Computed values

According to a learned potential, amorphous Si–As–Se–S (7 at.% Si, 20 at.% As, 58.4 at.% Se and 14.6 at.% S) has a specific mass of 3.669 g/cc, an atomic number density ρ0 of 32.61 atoms/nm³ and a ⟨r⟩ of 2.343.
According to r2SCAN+rVV10, amorphous SiAlBOx (Si:Al:B = 57:37:6) (remark: a learned potential made the glass) has a gravimetric density of 2.449 g/cc, an elastic modulus of 77.2 GPa, an average number of nearest neighbors per cation of 4.03, an avg. bond length of 1.672 Å and a formation energy relative to the pure elements of -2.99 eV/atom.
According to r2SCAN, amorphous Co–W–B (71 at.% Co, 14 at.% W and 15 at.% B) (remark: a learned potential made the glass) has a gravimetric density of 10.73 g/cc, a ⟨CN⟩ of 12.3, an avg. bond length of 2.480 Å and a formation energy relative to the pure elements of 0.111 eV/atom.
At the r2SCAN with HSE06's shift level, amorphous As–Sb–Te (13 at.% As, 32 at.% Sb and 55 at.% Te) (remark: a learned potential made the glass; this method failed a lab check: Tauc gap, between like materials) shows a calculated Tauc optical gap of 0.669 eV.
At the r2SCAN with HSE06's shift level, amorphous Ge29Si12S59 (remark: a learned potential made the glass; this method failed a lab check: Tauc gap, between like materials) shows a calculated Tauc optical gap of 1.81 eV.
At the r2SCAN+rVV10 level, amorphous In–Ge–Se (20 at.% In, 13 at.% Ge and 67 at.% Se) (remark: a learned potential made the glass) shows a gravimetric density of 4.882 g/cc, an elastic modulus of 22.9 GPa, a ⟨CN⟩ of 3.07, an avg. bond length of 2.561 Å and a formation energy relative to the pure elements of -0.356 eV/atom.
According to r2SCAN+rVV10, amorphous ZrAlScOx (Zr:Al:Sc = 54:23:23) (remark: a learned potential made the glass) has a gravimetric density of 4.777 g/cc, an elastic modulus of 146 GPa, an average number of nearest neighbors per cation of 6.04, an avg. bond length of 2.074 Å and a formation energy relative to the pure elements of -3.60 eV/atom.
According to r2SCAN, amorphous La-Hf-O-N (cation ratio La:Hf = 55:45, N/(N+O) = 0.31) (remark: a learned potential made the glass) has a total dielectric constant (electronic + ionic) of 25.4.
At the r2SCAN with HSE06's shift level, amorphous Si79Ti16Mg5 oxide (remark: a learned potential made the glass) shows a calculated Tauc optical gap of 5.01 eV and a n at 633 nm of 1.547.
According to r2SCAN+rVV10, amorphous SiCN (atomic ratio Si:C:N = 6:86:8, 2.513 g/cm3) (remark: a learned potential made the glass) has an elastic modulus of 323 GPa, a ⟨CN⟩ of 3.23, an avg. bond length of 1.514 Å, a formation energy relative to the pure elements of 0.484 eV/atom and a mean normal stress (positive in compression) of -0.43 GPa.
According to r2SCAN, amorphous Fe–Co–B (39 at.% Fe, 38 at.% Co and 23 at.% B) (remark: a learned potential made the glass) has a gravimetric density of 7.757 g/cc, a ⟨CN⟩ of 12.2, an avg. bond length of 2.424 Å and a formation energy relative to the pure elements of -0.00285 eV/atom.
At the r2SCAN with HSE06's shift level, amorphous HfZrMgOx (Hf:Zr:Mg = 63:30:7) (remark: a learned potential made the glass) shows a calculated Tauc optical gap of 5.37 eV and a n at 633 nm of 2.093.
At the a learned potential level, amorphous Ge–Sb–Se (12 at.% Ge, 15 at.% Sb and 73 at.% Se) shows a specific mass of 4.531 g/cc and an atomic number density ρ0 of 32.24 atoms/nm³.
At the r2SCAN with HSE06's shift level, amorphous Ge–Sb–Te–Se (16 at.% Ge, 30 at.% Sb, 39 at.% Te and 15 at.% Se) (remark: a learned potential made the glass; this method failed a lab check: Tauc gap, between like materials) shows a calculated Tauc optical gap of 0.619 eV.
According to r2SCAN+rVV10, amorphous TiZrAlOx (Ti:Zr:Al = 56:35:9) (remark: a learned potential made the glass) has a gravimetric density of 4.466 g/cc, an elastic modulus of 132 GPa, an average number of nearest neighbors per cation of 5.89, an avg. bond length of 2.008 Å and a formation energy relative to the pure elements of -3.42 eV/atom.
According to a learned potential, amorphous Si83Ta17 oxynitride with 12% N has a specific mass of 3.218 g/cc, an atomic number density ρ0 of 67.58 atoms/nm³ and a coordination number averaged over all cations of 4.162.
According to r2SCAN with HSE06's shift, amorphous HfZrAlOx (Hf:Zr:Al = 67:25:8) (remark: a learned potential made the glass) has a calculated Tauc optical gap of 5.19 eV and a n at 633 nm of 2.102.
According to r2SCAN with HSE06's shift, amorphous Sb–P–Te–S (9 at.% Sb, 6 at.% P, 80 at.% Te and 5 at.% S) (remark: a learned potential made the glass) has a n at 1550 nm of 4.936.
At the a learned potential level, amorphous Si-Mg-O-N (cation ratio Si:Mg = 61:39, N/(N+O) = 0.33) shows a specific mass of 2.748 g/cc, an atomic number density ρ0 of 82.43 atoms/nm³ and a coordination number averaged over all cations of 4.294.
According to r2SCAN with HSE06's shift, amorphous LaBaOx (La:Ba = 58:42) (remark: a learned potential made the glass) has a calculated Tauc optical gap of 4.33 eV and a n at 633 nm of 2.007.
At the r2SCAN with HSE06's shift level, amorphous SiC (atomic ratio Si:C = 73:27, 2.199 g/cm3) (remark: a learned potential made the glass; this method failed a lab check: refractive index) shows a n at 633 nm of 3.690.
At the r2SCAN level, amorphous Si–Sb–Te–Se (21 at.% Si, 20 at.% Sb, 37 at.% Te and 22 at.% Se) (remark: a learned potential made the glass) shows a total dielectric constant (electronic + ionic) of 13.7.
At the r2SCAN level, amorphous In-Sn-O (cation ratio In:Sn = 85:15) (remark: a learned potential made the glass) shows a total dielectric constant (electronic + ionic) of 16.6.
According to r2SCAN with HSE06's shift, amorphous Sn–Ge–Si–Te (15 at.% Sn, 19 at.% Ge, 16 at.% Si and 50 at.% Te) (remark: a learned potential made the glass; this method failed a lab check: Tauc gap, between like materials) has a calculated Tauc optical gap of 0.696 eV.